| Crystal | Space group | Case | Method | Remark | Result |
|---|---|---|---|---|---|
| ordered Hg0.5Cd0.5S | No. 160 | evaluated at temperature T = 300 K | r2SCAN+rVV10 | - | κ_L along a in a single 100 nm grain 1.3 W/(m·K); lattice thermal conductivity along the b axis within a single 100 nm grain 1.3 W/(m·K); single-grain lattice thermal conductivity κ_l (c axis, 100 nm grain) 0.65 W/(m·K) |
| KPb2Br5 | No. 140 | - | r2SCAN and r2SCAN+rVV10 | - | maximum polar-mode LO frequency ω_LO 155 cm-1 |
| Ba6PdS5 | C2/m | at 300 K | r2SCAN+rVV10 | - | frequency below which phonons contribute 50% of κ_L in 100 nm grains 47 cm-1; frequency below which phonons contribute 90% of κ_L in 100 nm grains 100 cm-1 |
| Ca2PdNbO6 | P21/m | - | DFT-r2SCAN | without LO-TO splitting | maximum zone-center phonon frequency (no LO-TO splitting) 810 cm-1 |
| Ruddlesden-Popper Sr2SnO4 | I4/mmm | - | DFT-r2SCAN | - | static ε_r 22.6 |
| Hg(NH2)Cl | Pmma | at 300 K | r2SCAN+rVV10 | - | lattice thermal conductivity (κ_l) along [100] 3.3 W/(m·K) |
| ordered Zr0.75Ti0.25S2 | No. 166 | electrons | HSE06 + SOC | - | peak thermoelectric power factor per relaxation time at 300 K 12 ×10¹⁰ W/(m K² s); peak thermoelectric power factor per relaxation time at 600 K 37 ×10¹⁰ W/(m K² s); peak thermoelectric power factor per relaxation time at 900 K 62 ×10¹⁰ W/(m K² s) |
| ilmenite-type CuVO3 | No. 148 | holes | r2SCAN + SOC | The undoped crystal's own electrons and holes change the coefficient by 10 μV/K or more up to 10¹⁹ per cm³ at 600 K and up to 10²⁰ at 900 K, and the second set's often at heavier doping and lower temperature too. Those values, of which some even have their sign reversed, hang on the gap, and on giving electrons and holes the same relaxation time. r2SCAN usually makes a gap too narrow. HSE06 gives these bands a gap of 1.43 eV | peak thermoelectric power factor per relaxation time at 300 K 32 ×10¹⁰ W/(m K² s); peak thermoelectric power factor per relaxation time at 600 K 32 ×10¹⁰ W/(m K² s); peak thermoelectric power factor per relaxation time at 900 K 28 ×10¹⁰ W/(m K² s) |